Computed values

| formula | symmetry | case | theory | surface energy [J/m²] |
|---|---|---|---|---|
| Hf8Al intermetallic | I4/mmm, tetragonal | (100)-oriented surface, 9.4 Å film | MACE-MPA-0 (machine-learned potential) | 1.96 |